AlN(10-10) (clean surface), surface Al atom (bonded to 4 N, and to In of the adsorbate; 1.0 Å below the adsorbate-free surface's top heavy atom) beside intact adsorbed InMe3, coverage 1.08 per nm² by r2SCAN ΔSCF on r2SCAN+rVV10 geometries (remark: its lab check passed, but had no case like this; partly dissociated, with a bond stretched by over 18%; at best metastable, as a reacted form is lower) → core-level Al 2p3/2 binding-energy shift (relative to the substrate's own line) 0.08 eV, initial-state part of the Al 2p3/2 shift (relative to the substrate's own line) 0.09 eV, final-state (screening) part of the Al 2p3/2 shift (relative to the substrate's own line) -0.01 eV
wurtzite CoO(0001) with 5.7 bridging OH per nm² (a model of cobalt's native oxide), tetrakis(dimethylamido)molybdenum adsorbed, 1.40 nm² cell by transition-state theory on optB88-vdW//r2SCAN+rVV10 (remark: not checked against measurements; an electron probably moves on adsorption; includes a rearrangement of the surface; this method nearly closes the oxide's gap) → Arrhenius activation energy of molecular desorption (250 °C) 2.26 eV, log10 of the rate constant of molecular desorption in s⁻¹ (150 °C) -6.0, log10 of the rate constant of molecular desorption in s⁻¹ (250 °C) -0.8, log10 of the rate constant of molecular desorption in s⁻¹ (350 °C) 2.7, log10 of the rate constant of molecular desorption in s⁻¹ (450 °C) 5.1
bare InP(110), etch step HBr(g) → Br (on 1 In) + H (on 1 P) (HBr splitting its H-Br bond, starting over In and P), 1.47 nm² cell by r2SCAN+rVV10 → zero-point correction to the adsorption energy before reaction 0.03 eV, zero-point correction to the reaction energy (from the separated reactants to the product) 0.07 eV
a-InGaZnO4 model prepared by cooling at 270 K/ps, Ga atom (bonded to 4 O; 3.86 Å from the defect) at interstitial H (charge -1; as H on metal; nearest metals In at 1.8 Å, In at 1.9 Å, In at 2.6 Å, Zn at 3.2 Å and In at 3.6 Å) by r²SCAN (remark: such values missed their lab check; a learned potential made the glass; usually not the lowest form at this charge; the sign means little, as η is near 1) → quadrupole coupling C_Q of ⁷¹Ga -14.3 MHz, field-gradient asymmetry η 0.95
2H-tungsten(IV) selenide, chlorine replacing selenium (Cl_Se), 2H polytype, at the measured lattice, charge +1, atom: Se with 3 W at 2.53 Å and 1 Cl at 3.24 Å, 3.2 Å from the defect by HSE06 ΔSCF on r2SCAN geometries (remark: such values missed their lab check, which had only other elements) → core-level Se 3d binding-energy shift (relative to the perfect crystal) 0.47 eV
wurtzite GaN alloyed with B at 16.7% of the cation sites, (0001) film at -3% biaxial strain, one quasi-random Ga40B8N48 cell, uniform polarization reversal through the layered hexagonal structure by r2SCAN+rVV10 (remark: not checked against measurements) → switching barrier 465.2 meV per formula unit, energy of the reversed state relative to the start, with the dopants left in place 5.0 meV per formula unit
amorphous Si2N2O with 1.7 NH2, 3.4 OH and 3.4 NH per nm², reaction N-H* + BCl3 → N-BCl2* + HCl, 1.18 nm² cell, gas at 10 Pa by transition-state theory on rev-vdW-DF2//r2SCAN+rVV10 (remark: this method missed its lab check on sticking probabilities; its edge-sharing tetrahedra may be unusually reactive; one patch of a glass that a learned potential made; the adsorbed by-product has given its proton to another atom; the slab has a lower form; with estimated vibrations) → log10 of the reverse rate constant in s⁻¹ (250 °C) 10.3
Ni + Sr system (two neutral atoms in free space), lowest electronic state found, head-on collision, by centre-of-mass energy by scalar-relativistic LDA (remark: not checked against measurements) → distance of closest approach (at 1000 eV) 0.592 Å, distance of closest approach (at 3000 eV) 0.4115 Å
adsorbate-free Mo (110) facet, C atom (in C2H5; bonded to 3 H and C, and to Mo of the surface) of reacted EtI (split into C2H5 (on Mo) and I (on Mo)), coverage 0.89 per nm² by PBEsol ΔSCF on r2SCAN+rVV10 geometries (remark: not checked against measurements; other products may be lower) → core-level C 1s binding-energy shift (relative to C bonded to 3 H and C in gaseous EtI, after adding the adsorbate-free surface's work function) -1.17 eV
HfZrO4 (hafnium zirconate) (P-1), bismuth replacing hafnium (Bi_Hf), an ordered alloy, with the pure elements as reservoirs by rev-vdW-DF2 with HSE06 band edges (remark: not checked against measurements) → formation energy with Fermi level in mid gap 7.83 eV, most stable charge with Fermi level in mid gap -1 e
bare (0001)-oriented Ru, band of the antisymmetric B-Cl stretch of Cl bonded to B and Ru (mixed with the Ru-B stretch of B bonded to two Cl and three Ru; one mode per cell) at the reacting site after the step BCl3 → BCl2* + Cl*, 1.0 nm² cell by r2SCAN+rVV10 (remark: not checked against measurements; the product may have lower forms) → infrared intensity (per cell, field normal to the surface) 10 km/mol
NiSi (nickel monosilicide) (Pnma), In dissolved, rich limits set by the pure elements or spontaneous vacancies, ignoring other compounds by PBEsol on r2SCAN geometries (remark: not checked against measurements) → equilibrium activation energy of diffusion as an interstitial, from its most stable site (Ni-rich) 5.21 eV, equilibrium activation energy of diffusion as an interstitial, from its most stable site (Si-rich) 4.03 eV
rutile tin(IV) oxide (P42/mnm), calcium replacing tin (Ca_Sn), charge -2, no free-carrier scattering, 1e20 defects/cm³ by r2SCAN + T-matrix and Boltzmann transport (remark: this method missed its lab check on dopants that give free carriers; the defect's scattering is probably a little low) → mean phonon-defect scattering rate (1.5 THz) 0.84 ns⁻¹, mean phonon-defect scattering rate (2 THz) 2.4 ns⁻¹, mean phonon-defect scattering rate (3 THz) 21 ns⁻¹, mean phonon-defect scattering rate (4 THz) 52 ns⁻¹, mean phonon-defect scattering rate (6 THz) 120 ns⁻¹, mean phonon-defect scattering rate (8 THz) 93 ns⁻¹
wurtzite ZnO (P63mc), N on O's site, charge +1, spin 1, about C1 symmetry, nucleus: Zn with 3 O at 1.92 Å and 1 N at 2.19 Å, 2.19 Å from the atom with the most spin, mean of 2 alike by PBEsol on HSE06 geometries (remark: this charge is never the stable one) → quadrupole coupling eQVzz/h of ⁶⁷Zn 38.9 MHz, net spin on the atom (in its Voronoi cell) 0.061 electrons
amorphous SiO2 film with Mo(110) top and bottom electrodes and 1.8 × 10¹⁴ cm⁻² of extra oxygen, model's only Mo atom bonded to nine Mo, one O and one Si in the electrode in a stack by PBEsol on r2SCAN geometries (remark: atoms' shifts narrowly missed their lab check; one small model of the interface; the stack has a lower, rebuilt form) → initial-state Mo 3d binding-energy shift (relative to the mean line inside the electrode) 0.02 eV
beta-Si3N4 (P63/m), Au on Si's site, charge -2, spin 1/2, about C1 symmetry, nucleus: N with 3 Si at 1.72 to 1.75 Å, 4.65 Å from the atom with the most spin by DD-PBE0 on HSE06 geometries → isotropic ¹⁴N hyperfine coupling a 5.18 MHz, axial ¹⁴N hyperfine coupling b (A∥ = a + 2b) 1.15 MHz, quadrupole coupling eQVzz/h of ¹⁴N -2.29 MHz, net spin on the atom (in its Voronoi cell) 0.021 electrons
amorphous HfO2 with 6.7 OH per 100 Å² of surface, methoxo(methyl)bis(methylcyclopentadienyl)hafnium adsorbed on a full inhibitor layer of butylphosphonic acid (bound by BuPO3H2 + OH* → PC4H10O3* + H2O; 3.3 per nm²), less one molecule per cell,, 1.19 nm² cell by transition-state theory on HSE06-D3(BJ)//r2SCAN+rVV10 (remark: not checked against measurements; one patch of a glass that a learned potential made; with estimated vibrations) → Arrhenius activation energy of molecular desorption (250 °C) 1.28 eV, log10 of the rate constant of molecular desorption in s⁻¹ (150 °C) 3.5, log10 of the rate constant of molecular desorption in s⁻¹ (250 °C) 6.5, log10 of the rate constant of molecular desorption in s⁻¹ (350 °C) 8.4
RuAl (Pm-3m), free-standing 1.9 nm thick (110) film, 9 atomic layers, with 7.9 H atoms/nm² adsorbed in an ordered layer on the top face by r²SCAN → relaxed interlayer spacing (layers 1 and 2 from the top) 2.117 Å, relaxed interlayer spacing (layers 2 and 3 from the top) 2.101 Å, relaxed interlayer spacing (layers 3 and 4 from the top) 2.110 Å
gas-phase dissociative ionization e⁻ + BMe(NEt2) → B(NEt2) + CH3⁺ + 2 e⁻ by CCSD(T)//ωB97X-D3(BJ) (remark: not checked against measurements) → thermochemical threshold energy at 0 K 12.62 eV
two layers of pseudomorphic Ni on Cu(100) by RPBE (remark: the added element's arrangement is assumed) → work function 4.7 eV
4H-carborundum (P63mc), lanthanum replacing carbon (La_C), 4H polytype, hexagonal (h) C site, charge -1, La relaxed off the site by r²SCAN → distance from La to Si (the nearest Si among the neighbors of La and of its starting site) 2.61 Å, stretching force constant between La and Si (the nearest Si among the neighbors of La and of its starting site) 8.9 eV/Å², distance from La to C (the 2 nearest C among the neighbors of La and of its starting site) 2.65 Å, stretching force constant between La and C (the 2 nearest C among the neighbors of La and of its starting site) 2.3 eV/Å², distance from La to Si (the 2nd to 3rd nearest Si among the neighbors of La and of its starting site) 2.70 Å, stretching force constant between La and Si (the 2nd to 3rd nearest Si among the neighbors of La and of its starting site) 7.2 eV/Å²
the reaction MoNF2* → MoNF* + F* on Mo/N-terminated β-Mo2N(001) by rev-vdW-DF2 (remark: this method puts whole depositions too far uphill) → reaction energy (each species adsorbed separately) 0.00 eV
wurtzite BeO (P63mc), C on Be's site, charge -4, C relaxed off the site, like an interstitial beside a vacancy, no free-carrier scattering, 1e20 defects/cm³, averaged over directions by r2SCAN + T-matrix and Boltzmann transport (remark: this method missed its lab check on dopants that give free carriers; the defect's scattering is probably a little low) → lattice thermal conductivity at 300 K (free paths limited by boundaries to 20 nm) 30.5 W/(m K), lattice thermal conductivity at 300 K (free paths limited by boundaries to 100 nm) 50.3 W/(m K), lattice thermal conductivity at 300 K (free paths limited by boundaries to 1000 nm) 70.9 W/(m K)
NH2-terminated α-cristobalite SiO2(101) (4.9 NH2/nm²), band of the rock of NH2 bonded to Si (mixed with the Si-N stretch of NH2 bonded to Si; motion of the slab's own bonds; 8 modes per cell) at the reacting site before the step N-H* + HfCl4 → N-HfCl3* + HCl, 1.6 nm² cell by rev-vdW-DF2 (remark: not checked against measurements; one of several forms of this termination) → infrared intensity (per cell, field normal to the surface) 82 km/mol